Formula; Space group; Functional; max. atomic moment [μB]; Spontaneous magnetization [T]; abs(P(E_F)) [%]; Energy of the lowest non-ferromagnetic order relative to the ferromagnetic state [meV per magnetic atom]
Ni8Al; I4/mmm; r²SCAN; 0.60; 0.49; 58; 29